Simulation summary

Ti2TaW2C5 in P63/mmc by DFT (r2SCAN) => shear modulus 226 GPa, Young's modulus 550 GPa
V-Zn compound VZn in P4/nmm by DFT (r2SCAN) => shear modulus 57 GPa, Young's modulus 147 GPa
TiTa2C2 in C2/c by DFT (r2SCAN) => shear modulus 105 GPa, Young's modulus 275 GPa
ZnBeS2 in I-42d by r2SCAN+rVV10 => shear modulus 50 GPa, Young's modulus 127 GPa
NaSiAsTe in Pca21 by DFT (r2SCAN) => shear modulus 10 GPa, Young's modulus 26 GPa
ZnSc2Se4 (zinc scandium selenide) in P63mc by r2SCAN+rVV10 => shear modulus 31 GPa, Young's modulus 81 GPa
Ti10C9N in P4/m by DFT (r2SCAN) => shear modulus 204 GPa, Young's modulus 487 GPa
GeSe in Cmcm by r2SCAN+D4 => shear modulus 17 GPa, Young's modulus 43 GPa